First-principles data

amorphous InGaZnO4 of low density (5.24 g/cm³), O atom (bonded to 4 In; 3.60 Å from the defect) at an O vacancy (charge +2; the missing O was bonded to 1 In and 2 Ga; nearest metals Ga at 1.9 Å, Ga at 2.2 Å, In at 2.7 Å, Ga at 3.2 Å and Zn at 3.5 Å) by HSE06 on r²SCAN geometries (remark: such values missed their lab check; a learned potential made the glass) => ¹⁷O quadrupolar coupling constant C_Q 0.91 MHz